Computed values

Task: estimate the r²SCAN+rVV10 result for the band of the Al-O stretch of OH bonded to two Al (mixed with the motion of the slab's own bonds; one mode per cell) at the reacting site after the step O-H* + SiCl4 → O-SiCl3* + HCl on hydroxyl-terminated α-Al2O3(0001) (15.3 μ-OH/nm²) (1.4 nm² cell) (remark: not checked against measurements; the product may have lower forms; less sure, as it couples to atoms that were held).
Answer: infrared band strength per cell for out-of-plane polarisation 23 km/mol

Task: estimate the rev-vdW-DF2 result for the reaction AlH(N(CH3)2)2* → Al(N(CH3)2)2* + H* on Al-terminated Al3Ti(110).
Answer: transition-state Al–H bond length for the bond being broken 2.87 angstrom, magnitude of the imaginary frequency at the transition state in the rigid-slab approximation 495 cm-1, net charge on the adsorbate at the saddle point (Bader partitioning) -1.47 e and zero-point energy contribution to the forward activation barrier -0.08 eV

Q: What does DD-r²SCAN give for Be at the Si position (Be_Si) in low quartz (silicon dioxide) (net spin 1 μB at charge +1 and 0 μB at charge 0) (remark: the same atoms are lower as another defect; the spin is unsure)?
A: The mass-weighted atomic displacement between the relaxed +1 and 0 charge states is 2.60 amu^½ Å and the max. atomic displacement, +1/0 is 0.28 angstrom.

Task: estimate the PBEsol ΔSCF on HSE06 geometries result for an Al atom (bonded to 3 N at 1.81 to 1.82 Å; 2.4 Å from the defect's centre; 5.9 Å into the Al0.25Ga0.75N from the interface at the Ga face (0001) of Al0.25Ga0.75N) at an N vacancy (charge +3; 6.1 Å into the Al0.25Ga0.75N from the interface at the N face (000-1) of Al0.25Ga0.75N) in a stack of Al2O3/Al0.25Ga0.75N(0001) (remark: atoms' shifts narrowly missed their lab check; one small model of the interface; the glass has partly ordered; the frozen core made Al's shifts 12% off in test molecules).
Answer: change in the same atom's Al 2p binding energy on introducing the defect 1.71 eV, Al 2p binding-energy shift excluding final-state screening, vs. the same atom with no defect 1.80 eV and final-state (screening) contribution to the Al 2p binding energy shift relative to the same atom in the defect-free structure -0.09 eV